formula  symmetry  theory  result
rhombohedral MgGe2As2Se2  R-3m  r2SCAN+rVV10  magnetic moment 0.00 μB per atom
Mn2FeO3  C2/m  r2SCAN+U  rigidity modulus 66 GPa; tensile modulus 174 GPa